* MoSiW₂ in P4₂/mmc, no. 131: LDA+SOC (remark: doubtful: it includes the strain energy of another functional's geometry) formation enthalpy -0.2 eV per atom
* Ni₂Ta in Cmmm, no. 65: r²SCAN average DOS within approximately ±0.2 eV of the Fermi level 1.114 states/eV per atom
* H₂SeSr₂ in P3̄m1, no. 164: r²SCAN formation enthalpy -1.3 eV per atom
* Cu2Ti4SbP5 in Fmm2: r²SCAN formation enthalpy -0.6 eV per atom